Calculations on La migration by the vacancy mechanism in Mo3Si (Pm-3n) (on Mo's site, paired with a vacancy of Mo, rich limits set by the pure elements or spontaneous vacancies, ignoring other compounds) with PBEsol on r2SCAN geometries (remark: the same calculation in r2SCAN missed its lab check; diffusion in real samples may be far faster) yield a Q with thermal equilibrium vacancies (Mo-rich limit) of 4.23 eV and a Q with thermal equilibrium vacancies (Si-rich limit) of 3.73 eV.
With PBEsol on r2SCAN geometries, we obtain for Cu migration by the vacancy mechanism in RuSi (Pm-3m) (on Si's site, paired with a vacancy of Si, rich limits set by the pure elements or spontaneous vacancies, ignoring other compounds) (remark: the same calculation in r2SCAN missed its lab check; may not be converged with the cell's size; diffusion in real samples may be far faster) a Q with thermal equilibrium vacancies (Ru-rich limit) of 2.54 eV and a Q with thermal equilibrium vacancies (Si-rich limit) of 3.46 eV.